DFT results

harmonic transition-state theory on rev-vdW-DF2 gives CHCHCHCCCHO* → CHCHCHCCCO* + H* on Ru(10-11) (remark: this method missed its lab check on barriers) a base-10 logarithm of the forward reaction rate constant in s⁻¹ at 200 °C of 4.1, a base-10 logarithm of the forward reaction rate constant in s⁻¹ at 300 °C of 5.8, a base-10 logarithm of the forward reaction rate constant in s⁻¹ at 400 °C of 7.0 and a base-10 logarithm of the per-site reverse rate constant in s⁻¹ at 300 °C and unit coverages of 5.1.
harmonic transition-state theory on rev-vdW-DF2 predicts that the surface reaction CH3OH(ads) → CH3O(ads) + H(ads) on Cp-covered Mo(110) (2.3 Cp nm⁻²) (1.75 nm² cell) (remark: this method missed its lab check on clean surfaces' barriers; the barrier may be too high, as the path starts above the reactants' lowest state) has a base-10 logarithm of the forward reaction rate constant in s⁻¹ at 200 °C of 10.4, a base-10 logarithm of the forward reaction rate constant in s⁻¹ at 300 °C of 10.9, a base-10 logarithm of the forward reaction rate constant in s⁻¹ at 400 °C of 11.3 and a base-10 logarithm of the per-site reverse rate constant in s⁻¹ at 300 °C and unit coverages of -3.2.
harmonic transition-state theory on RPBE//rev-vdW-DF2 predicts that HCN(ads) → CH(ads) + N(ads) on NiSi(010) (Ni/Si termination, b < a < c) has a base-10 logarithm of the forward reaction rate constant in s⁻¹ at 200 °C of -0.1, a base-10 logarithm of the forward reaction rate constant in s⁻¹ at 300 °C of 2.1, a base-10 logarithm of the forward reaction rate constant in s⁻¹ at 400 °C of 3.7, a base-10 logarithm of the per-site reverse rate constant in s⁻¹ at 300 °C and unit coverages of -2.9 and a log10 of the reaction probability per incident gas molecule at 300 °C of -4.8.
harmonic transition-state theory on RPBE//rev-vdW-DF2 gives the hydrogen-transfer step CH3CH2OH* + Me-amd* → CH3CH2O* + HMe-amd* over Rh(111) (HMe-amd: N,N'-dimethylacetamidine, Me-amd: N,N'-dimethylacetamidinate) a base-10 logarithm of the per-site forward rate constant in s⁻¹ at 200 °C and unit coverages of 3.8, a base-10 logarithm of the per-site forward rate constant in s⁻¹ at 300 °C and unit coverages of 4.9, a base-10 logarithm of the per-site forward rate constant in s⁻¹ at 400 °C and unit coverages of 5.7 and a base-10 logarithm of the per-site reverse rate constant in s⁻¹ at 300 °C and unit coverages of 10.2.
harmonic transition-state theory on RPBE//rev-vdW-DF2 gives the reaction Ir(EtCp)(chd)* → Ir(EtCp)* + chd* on Ir(111) (chd: 1,3-cyclohexadiene) (remark: the path may rise further; only an estimate, as no saddle converged; the reactant is unbound in this method, so this means little) a base-10 logarithm of the forward reaction rate constant in s⁻¹ at 200 °C of 4.4, a base-10 logarithm of the forward reaction rate constant in s⁻¹ at 300 °C of 5.9 and a base-10 logarithm of the forward reaction rate constant in s⁻¹ at 400 °C of 7.0.
harmonic transition-state theory on RPBE//rev-vdW-DF2 predicts that the reaction SiCl3* → SiCl2* + Cl* on Si-terminated PtSi(011) (axes b < a < c) has a base-10 logarithm of the forward reaction rate constant in s⁻¹ at 200 °C of 5.3, a base-10 logarithm of the forward reaction rate constant in s⁻¹ at 300 °C of 6.6, a base-10 logarithm of the forward reaction rate constant in s⁻¹ at 400 °C of 7.5 and a base-10 logarithm of the per-site reverse rate constant in s⁻¹ at 300 °C and unit coverages of 4.8.
harmonic transition-state theory on optB88-vdW//rev-vdW-DF2 predicts that BO* → B* + O* on Si-terminated NbSi2(10-12) (remark: the same calculation in rev-vdW-DF2 missed its lab check on barriers) has a base-10 logarithm of the forward reaction rate constant in s⁻¹ at 200 °C of 6.3, a base-10 logarithm of the forward reaction rate constant in s⁻¹ at 300 °C of 7.4 and a base-10 logarithm of the forward reaction rate constant in s⁻¹ at 400 °C of 8.2.
harmonic transition-state theory on r2SCAN+rVV10//rev-vdW-DF2 predicts that the reaction CH3C(CH2)2NH2* → CH3C(CH)(CH2)NH2* + H* on Mo/N-terminated β-Mo2N(001) (remark: the same calculation in rev-vdW-DF2 missed its lab check on barriers) has a base-10 logarithm of the forward reaction rate constant in s⁻¹ at 200 °C of 6.8, a base-10 logarithm of the forward reaction rate constant in s⁻¹ at 300 °C of 7.9, a base-10 logarithm of the forward reaction rate constant in s⁻¹ at 400 °C of 8.6 and a base-10 logarithm of the per-site reverse rate constant in s⁻¹ at 300 °C and unit coverages of 7.0.
harmonic transition-state theory on rev-vdW-DF2 gives the reaction Co(acac)3* → Co(CH3C(O)CHC(CH2)O)(acac)2* + H* on Si-terminated CoSi2(111) (acac: acetylacetonate) (remark: this method missed its lab check on barriers) a base-10 logarithm of the forward reaction rate constant in s⁻¹ at 200 °C of 4.4, a base-10 logarithm of the forward reaction rate constant in s⁻¹ at 300 °C of 5.9, a base-10 logarithm of the forward reaction rate constant in s⁻¹ at 400 °C of 7.0, a base-10 logarithm of the per-site reverse rate constant in s⁻¹ at 300 °C and unit coverages of -3.5 and a log10 of the reaction probability per incident gas molecule at 300 °C of -7.1.
harmonic transition-state theory on optB88-vdW//rev-vdW-DF2 gives the reaction AlH(CH3)Cl* → AlH(CH3)* + Cl* on Al-terminated RuAl(100) (remark: the same calculation in rev-vdW-DF2 missed its lab check on barriers) a base-10 logarithm of the forward reaction rate constant in s⁻¹ at 200 °C of 6.8, a base-10 logarithm of the forward reaction rate constant in s⁻¹ at 300 °C of 7.9, a base-10 logarithm of the forward reaction rate constant in s⁻¹ at 400 °C of 8.6, a base-10 logarithm of the per-site reverse rate constant in s⁻¹ at 300 °C and unit coverages of 11.7 and a log10 of the reaction probability per incident gas molecule at 300 °C of 0.0.